| Crystal | Space group | Theory | Result |
|---|---|---|---|
| orthorhombic ZrAlCuS4 | Imma | r²SCAN shifted to the HSE06 gap | refractive index for 589 nm light polarised parallel to the a-axis 2.86; index of refraction along b at a wavelength of 589 nm 3.28; real part of the refractive index for E ∥ c at 589 nm 3.26 |
| monoclinic TlTeS3 | C2/m | r²SCAN+rVV10 shifted to the HSE06 gap | refractive index at 589 nm at 17° to the c axis 3.67; refractive index at 589 nm in a direction 11° from the a axis 4.59; index of refraction along b at a wavelength of 589 nm 5.12 |
| Ba2AgNi3F12 | C2/m | r²SCAN+U shifted to the HSE06 gap | refractive index (589 nm, nearly ⊥ ab plane) 1.48; index of refraction along b at a wavelength of 589 nm 1.48; refractive index at 589 nm in a direction 3° from the a axis 1.70 |
| monoclinic Mn4CaSr6O13 | P21 | r²SCAN+U shifted to the HSE06 gap | refractive index at 589 nm at 36° to the c axis 2.02; index of refraction along b at a wavelength of 589 nm 2.04; refractive index at 589 nm in a direction 32° from the a axis 2.13 |
| monoclinic CeTl4Se4 | C2/m | r²SCAN+rVV10 shifted to the HSE06 gap | refractive index (589 nm, nearly ⊥ ab plane) 3.60; index of refraction along b at a wavelength of 589 nm 3.69; refractive index at 589 nm in a direction 4° from the a axis 3.87 |
| trigonal NbTiBiO6 | P-31c | r²SCAN shifted to the HSE06 gap | n_o(589 nm) 2.51; real part of the refractive index for E ∥ c at 589 nm 2.46 |
| trigonal RuCdTeO6 | P-31c | r²SCAN shifted to the HSE06 gap | n_o(589 nm) 4.10; real part of the refractive index for E ∥ c at 589 nm 2.14 |
| monoclinic FeLiSiO4 | Pc | r²SCAN+U shifted to the HSE06 gap | index of refraction along b at a wavelength of 589 nm 1.71; refractive index at 589 nm in a direction 4° from the a axis 1.77; refractive index (589 nm, nearly ⊥ ab plane) 1.79 |